Simulation summary

## a-InGaZnO4 (low density, 5.24 g/cc), O atom (bonded to 3 In and 1 Ga; 3.27 Å from the defect) at interstitial H (charge -1; as a hydroxyl; nearest metals Zn at 2.4 Å, In at 2.7 Å, Zn at 2.8 Å, In at 2.9 Å and In at 2.9 Å)
r²SCAN results
remark: such values missed their lab check; a learned potential made the glass; it may ionize in a larger cell; metals trap two of the electrons, and in HSE06 such forms are almost never as stable as charge +1
¹⁷O NMR quadrupolar coupling parameter C_Q: 2.46 MHz
quadrupolar asymmetry parameter ηQ: 0.42